AgIn8 (I4/mmm), at 6 GPa by r²SCAN -> ΔV/V -9.604 %
GaIn5Sb6 (P3m1), at 6 GPa by r²SCAN -> ΔV/V -10.08 %